AuPdVTa₅ in Pmm2, No. 25, 1/1 superlattice | DFT-LDA | net magnetic moment μ: 0.00 μB/atom
Cd2MgSe2Te in Imm2 | MS2 (remark: doubtful: it includes the strain energy of another functional's geometry) | heat of formation: -0.72 eV/atom